Formula & System & Method & Remark & ¹⁷O quadrupole coupling constant (C_Q) [MHz] \\
\hline
InGaZnO₄ (amorphous, low density, 5.24 g/cm³) & O atom (bonded to 2 Ga and 1 Zn at 1.87 to 1.99 Å), defect-free quenched configuration #2 & LAK on r²SCAN geometries & such values missed their lab check; a learned potential made the glass; the sign means little, as η is near 1 & 3.78 \\